Simulation summary

r2SCAN predicts that Ta3O5F4 (space group P2_1) has a mass density of 6.32 g/cm³, a ΔE vs. competing phases of 12 meV per atom, an energy of cohesion of 6.72 eV per atom and a DOS at the Fermi level of 0.29 per eV per atom.
r2SCAN+rVV10 gives K2Cd2W2Te4Br3Cl3 (space group P3) a mass density of 5.49 g/cm³ and an energy of cohesion of 3.44 eV per atom.
r2SCAN+rVV10 gives ZrNb5 (space group P-3m1) a mass density of 8.25 g/cm³, a ΔE vs. competing phases of 59 meV per atom, an energy of cohesion of 6.54 eV per atom and a DOS at the Fermi level of 1.43 per eV per atom.
r2SCAN+U predicts that CaCuPt2O6 (space group C2/m) has a mass density of 8.84 g/cm³ and a ΔE vs. competing phases of 16 meV per atom.
r2SCAN gives Na2PdC2 (space group P-3m1) a mass density of 3.27 g/cm³, a ΔE vs. competing phases of 23 meV per atom and an energy of cohesion of 4.33 eV per atom.
r2SCAN gives NbN (space group Fm-3m) a mass density of 8.27 g/cm³, a ΔE vs. competing phases of 229 meV per atom, an energy of cohesion of 6.70 eV per atom and a DOS at the Fermi level of 0.44 per eV per atom. In the lab, NbN (Fm-3m) shows a density of 8.47 g/cm³ (cubic, 298 K) and a cohesive energy of 7.49 eV per atom (NaCl type).
r2SCAN gives HfNiSi (space group F-43m) a mass density of 9.26 g/cm³, a ΔE vs. competing phases of 64 meV per atom and an energy of cohesion of 6.08 eV per atom.
r2SCAN gives Ag3PbGe2Si2P6 (space group Fmm2) a mass density of 5.41 g/cm³, a ΔE vs. competing phases of -21 meV per atom and an energy of cohesion of 3.60 eV per atom.
r2SCAN+rVV10 predicts that UOsTe (space group F-43m) has a mass density of 13.19 g/cm³, a ΔE vs. competing phases of 539 meV per atom, an energy of cohesion of 5.85 eV per atom and a DOS at the Fermi level of 0.14 per eV per atom.
r2SCAN predicts that ScTi13N16 (space group P4/mmm) has a mass density of 4.95 g/cm³, a ΔE vs. competing phases of 63 meV per atom, an energy of cohesion of 6.52 eV per atom and a DOS at the Fermi level of 0.27 per eV per atom.
r2SCAN+rVV10 gives Hf7SiO16 (space group P1) a mass density of 9.56 g/cm³, a ΔE vs. competing phases of 94 meV per atom and an energy of cohesion of 7.73 eV per atom.
r2SCAN predicts that Cs2Cr2Te3 (space group P-1) has a mass density of 4.35 g/cm³, a ΔE vs. competing phases of 58 meV per atom and an energy of cohesion of 2.90 eV per atom.